1. ordered CuIn0.5Al0.5O2(10-10) surface [P-3m1], 13.5 Å thick: HSE06+D4 calculated electronic band gap 1.5 eV
2. ordered InAl0.5Ga0.5S3 [P1]: PBE0@PBE calculated electronic band gap 3.3 eV